Relaxed structures from a DFT study of the reaction Ni(iPr-amd)2* → Ni(CH3CH(CH3)NC(CH2)NCH(CH3)CH3)(iPr-amd)* + H* on Ni/Si-terminated NiSi(111) precovered with 3.9 Cl per nm²

They can include metastable forms and reference structures, such as a clean host or a free molecule. Learned potentials proposed many of the starting structures, and made any amorphous part.

A slab (Cl6Ni56Si64), relaxed in rev-vdW-DF2 with the first 68 atoms held:
126
Lattice="12.7812 0 0 -2.3901 12.0786 0 0 0 27.5" pbc="T T F"
Si 12.391 1.375 6
Si 5.402 4.395 6
Si 11.195 7.415 6
Si 4.207 10.434 6
Ni 7.761 0.351 6.214
Ni 0.773 3.371 6.214
Ni 6.566 6.391 6.214
Ni -0.422 9.41 6.214
Si 2.795 2.331 6.349
Si 8.588 5.351 6.349
Si 1.6 8.37 6.349
Si 7.393 11.39 6.349
Si 8.068 2.721 6.425
Si 1.08 5.741 6.425
Si 6.873 8.76 6.425
Si -0.115 11.78 6.425
Ni 10.09 1.681 6.56
Ni 3.102 4.701 6.56
Ni 8.895 7.721 6.56
Ni 1.907 10.74 6.56
Si 5.46 0.657 6.774
Si 11.253 3.677 6.774
Si 4.265 6.697 6.774
Si 10.058 9.716 6.774
Ni 4.741 2.824 7.511
Ni 10.534 5.844 7.511
Ni 3.546 8.863 7.511
Ni 9.339 11.883 7.511
Ni 1.213 1.257 7.78
Ni 7.007 4.277 7.78
Ni 0.018 7.296 7.78
Ni 5.811 10.316 7.78
Si 7.483 0.404 8.517
Si 0.494 3.424 8.517
Si 6.288 6.443 8.517
Si -0.701 9.463 8.517
Ni 8.646 2.4 8.731
Ni 1.658 5.42 8.731
Ni 7.451 8.439 8.731
Ni 0.463 11.459 8.731
Si 10.668 1.36 8.866
Si 3.16 1.75 8.942
Si 3.68 4.379 8.866
Si 8.953 4.77 8.942
Si 9.473 7.399 8.866
Si 1.965 7.789 8.942
Si 2.485 10.419 8.866
Si 7.758 10.809 8.942
Ni 5.182 0.71 9.077
Ni 10.975 3.73 9.077
Ni 3.987 6.749 9.077
Ni 9.78 9.769 9.077
Si 6.345 2.706 9.291
Si -0.643 5.725 9.291
Si 5.15 8.745 9.291
Si -1.838 11.765 9.291
Ni -0.167 1.853 10.028
Ni 5.627 4.873 10.028
Ni -1.362 7.892 10.028
Ni 4.432 10.912 10.028
Ni 9.087 0.286 10.296
Ni 2.099 3.305 10.296
Ni 7.892 6.325 10.296
Ni 0.903 9.345 10.296
Si 8.368 2.453 11.033
Si 1.38 5.472 11.033
Si 7.173 8.492 11.033
Si 0.185 11.512 11.033
Ni 3.753 1.44 11.186
Ni 9.52 4.44 11.222
Ni 2.523 7.485 11.264
Ni 8.343 10.524 11.28
Si 5.755 0.378 11.427
Si 11.037 0.804 11.39
Si 11.549 3.4 11.423
Si 4.547 6.406 11.411
Si 10.366 9.437 11.43
Si 2.833 9.862 11.434
Ni 6.057 2.728 11.546
Si 4.047 3.797 11.472
Ni -0.94 5.74 11.542
Si 9.827 6.808 11.488
Ni 4.854 8.774 11.557
Ni -2.086 11.818 11.621
Si 1.478 1.722 11.756
Si 7.231 4.743 11.8
Si 0.216 7.764 11.773
Si 6.038 10.775 11.755
Ni 6.498 6.936 12.54
Ni 7.61 0.897 12.737
Ni 0.643 3.902 12.736
Ni -0.503 9.988 12.65
Ni 9.949 2.324 12.832
Ni 2.949 5.352 12.831
Ni 8.737 8.364 12.84
Ni 1.763 11.419 12.85
Si 3.53 1.442 13.548
Ni 11.439 0.37 13.56
Si 9.226 4.382 13.627
Si 2.166 7.39 13.642
Ni 3.316 9.46 13.615
Si 7.924 10.379 13.645
Ni 4.591 3.524 13.692
Ni 10.364 6.481 13.717
Ni 1.098 1.553 13.907
Si 6.657 2.602 13.859
Si -0.356 5.561 13.854
Si 5.235 8.364 13.928
Ni 5.619 10.62 13.916
Ni 6.878 4.794 14.009
Si 4.88 5.888 14.011
Ni -0.141 7.76 13.955
Si 10.653 8.842 14.023
Si 11.85 2.644 14.08
Si -1.937 11.257 14.073
Si 3.631 11.746 14.125
Si 8.156 6.617 14.242
Si 9.294 0.546 14.264
Si 2.355 3.57 14.265
Si 1.163 9.669 14.258
Cl 1.245 0.223 15.858
Cl 5.686 0.289 16.114
Cl 11.595 3.193 16.1
Cl 9.092 0.809 16.313
Cl 2.259 3.959 16.309
Cl 0.935 9.715 16.334
